{"formula": "ScZr2V", "sg": "Pmm2", "xc": "DFT (PBE)", "enthalpy of formation [eV/atom]": 0.2}